Simulation summary

amorphous SiO₂ with 4.1 OH/nm², band of the rock of CH3 bonded to C (mixed with the C-C stretch of CH3 bonded to C; the higher in wavenumber of 2 such; 2 modes per cell) at the reacting site after the step O-H* + O-Hf(NEtMe)3* → (O)2Hf(NEtMe)2* + HNEtMe (earlier: Hf(NEtMe)4 binds at O-H and loses NEtMe as HNEtMe), 1.5 nm² cell by r2SCAN+rVV10 (remark: one small patch, and a learned potential made the glass; the product may have lower forms) → share of the named motion in the band 33 %